Calculated properties

According to r2SCAN, Cd1 S1 Se4 Zn4 (No. 44) has a bulk modulus B_0 of 64 GPa.
According to r2SCAN, Ca4 O5 Zn1 (No. 12) has a total magnetic moment per atom of 0.00 μB/atom.
According to diffusion Monte Carlo on cohesion (with LDA's fixed nodes), Ba1 Mg2 Se3 (No. 71) has an E_coh (DMC) of 3.93 eV atom⁻¹.
According to r2SCAN, Al1 N1 O2 Zn2 (No. 36) has a total magnetic moment per atom of 0.00 μB/atom.
At the HSE06+D3 level, B2 Pb1 Se4 (No. 97) shows a total magnetic moment per atom of 0.00 μB/atom.
At the r²SCAN+U level, a (0001)-oriented Ba3 Ni1 O4 surface (No. 148) (remark: may be polar) shows a surface energy of 0.77 J/m^2.
According to r2SCAN, Mg3 Mo1 N4 (No. 31) has a mean atomic volume of 12.8 Å^3/atom.
According to HSE06, S1 Se1 Si1 (No. 14) has a calculated smallest direct band-gap energy E_g,dir of 3.57 eV.